DFT results

Task: estimate the transition-state theory on rev-vdW-DF2//r²SCAN+rVV10 (no better than guessing on published processes) result for the initial uptake of MoCl5 after the inhibitor hexafluoroacetylacetone (enol) (100 Pa; a layer with a one-molecule gap in each cell wherever it stays) on adsorbate-free W(110) against non-crystalline Si3N4 with 4.3 NH2 and 4.3 NH per square nanometre (precursor gas at 10 Pa) (remark: this method missed its lab check on sticking probabilities; first steps on ideal surfaces, not a film's selectivity; one patch of a glass that a learned potential made; the slab has a lower form; this approach missed its lab check on selectivity; uptake on Si3N4 is rough; uptake on W(110) may be too high).
Answer: orders of magnitude by which uptake on W(110) is faster than on Si3N4 at 250 °C 4.8, orders of magnitude by which uptake on W(110) is faster than on Si3N4 at 400 °C 4.8 and orders of magnitude by which uptake on W(110) is faster than on Si3N4 at 550 °C 4.8